Simulation summary

BEEF-vdW run on SrZn₃ (C2/m, No. 12) (remark: doubtful: it includes the strain energy of another functional's geometry) finished: E_form = -0.2 eV atom⁻¹
DFT-r2SCAN run on RaAs₂O₆ (101̄1) surface (P3̄1m, No. 162), d_slab = 13.9 Å finished: electron affinity χ = 3.1 eV
DFT-r2SCAN run on Zr2Ta2AlC3 (P3m1), neutral Al vacancy (next to 6 Al and 6 Zr), 48-atom cell, from the pure elements finished: E_f = 3.2 eV
DFT-r2SCAN run on CaLa₄Te₅ (110) surface (I4/mmm, No. 139), d_slab = 12.7 Å finished: work function Φ = 2.9 eV
AM05 run on Sc2Se (P-3m1), neutral H interstitial, 27-atom cell, from the pure elements (remark: doubtful: it includes the strain energy of another functional's geometry) finished: E_f = -1.2 eV
BEEF-vdW run on trirutile WV₂O₆ (001) surface, d_slab = 4.3 Å finished: magnetization M = 0.4 μB/atom
AM05 run on Hf3Zr3GeSi2 (P-62m) (remark: doubtful: it includes the strain energy of another functional's geometry) finished: E_form = -0.7 eV atom⁻¹
DFT-r2SCAN run on Zr₄ZnO₂ (P2₁/m, No. 11), neutral Zr-on-Zn antisite, 28-atom supercell, elemental reference states finished: E_f = 2.3 eV
PET-OMat-S+D3(BJ) (machine-learned potential) run on SrCaNI (P6₃mc, No. 186), neutral Ca vacancy, 32-atom supercell, elemental reference states finished: E_f = 4.8 eV
DFT-PBEsol run on MgTaNi₂ (P4/mmm, No. 123), Ti dopant on a Ta site, 1 of 8 replaced finished: substitution energy E_sub = -0.6 eV
TPSS run on TaV₂Ni (Ama2, No. 40) (remark: doubtful: it includes the strain energy of another functional's geometry) finished: E_form = -0.1 eV atom⁻¹
DFT-PBEsol run on PdNiIn₂ (Fm3̄m, No. 225) finished: E_form = -0.3 eV atom⁻¹
optB88-vdW run on Sr₂N₂F (C2/c, No. 15) finished: mean density of states in a window of roughly ±0.2 eV centred on EF = 0.334 states/eV per atom
DFT-PBEsol run on Y₄Co₄Ga (010) surface (C2/m, No. 12), d_slab = 4.0 Å (remark: doubtful) finished: mean density of states in a window of roughly ±0.2 eV centred on EF = 1.324 states/eV per atom
DFT-HSE06 run on Ga₅PAs₃Sb (112̄0) surface (R3m, No. 160), d_slab = 8.1 Å finished: computed band gap Eg = 1.6 eV
DFT-HSE06 run on Ca₆VO₈ (I4/mmm, No. 139), neutral native Ca interstitial, periodic cell with 30 atoms finished: net spin magnetisation per cell = 4 μB, largest on-site spin moment = 1.860 μB
DFT-PBEsol run on Hf₄Cr₂CN₅ (P3̄m1, No. 164), neutral N vacancy (next to 6 Cr), periodic cell with 48 atoms finished: mean radial displacement of the defect's first coordination shell (positive outward) = 0.068 Å, maximum change in position of a host atom = 0.073 Å
GW (G0W0@PBEsol) run on Cs₃ClBr₂ (P3̄m1, No. 164) finished: computed maximum bandgap in the neighbourhood of the Fermi energy = 6.741 eV, computed energy gap between occupied and unoccupied states = 6.741 eV
DFT-r2SCAN run on Y₅SiSe₅ (C2/m, No. 12) finished: cell parameter a = 12.97 Å, unit-cell parameter b = 5.764 Å, unit-cell edge length c = 8.159 Å, theoretical density = 4.977 g/cm^3, average nearest-neighbor distance = 2.852 Å, ∠(a, c) of the conventional cell = 108.4 deg
DFT-HSE06 run on AuGaSe2 (P42/m), (101) surface, 17.6 Å film finished: electron affinity χ = 3.5 eV
optB88-vdW run on BaPdP (P-6m2), (11-20) surface, 8.3 Å film finished: mean density of states in a window of roughly ±0.2 eV centred on EF = 0.661 states/eV per atom
DFT-PBEsol run on MgZn₃La₄Sn₄ (C2/m, No. 12) (remark: doubtful: it relaxed to a cell whose proportions differ from the given one's by over 8%) finished: mean atomic volume = 26 Å^3/atom
DFT-HSE06 run on CsScTl₂Cl₆ (R3, No. 146), neutral Cl vacancy (site 2 of 2), periodic cell with 30 atoms (remark: doubtful: the run may have ended in a false, metastable or unconverged electronic or spin state) finished: computed maximum bandgap in the neighbourhood of the Fermi energy = 4.519 eV, computed energy gap between occupied and unoccupied states = 0.000 eV, largest on-site spin moment = 0.282 μB
DFT-r2SCAN run on Ta₂WAl (P4/mmm, No. 123) finished: bulk modulus = 209 GPa